Within PBEsol on HSE06 geometries, As on N's site next to Fe on Ga's site in wurtzite GaN in P63mc (charge +1, spin 2, about C3v symmetry, nucleus: Ga with 4 N at 1.94 to 1.95 Å, 3.25 Å from the atom with the most spin, mean of 6 alike) (remark: may be spin-contaminated) is found to have a quadrupole coupling eQVzz/h of ⁶⁹Ga of -5.52 MHz and a net spin on the atom (in its Voronoi cell) of 0.014 electrons.